Simulation summary

HSE06 run on calcium zinc cobalt oxide Ca₃ZnCoO₆ (C2/c) finished: magnitude of the largest Co magnetic moment within atomic spheres = 0.99 μB
r²SCAN run on Sc₂Ir₅GeB₂ (P4/mbm) finished: D(EF) = 0.24 per eV per atom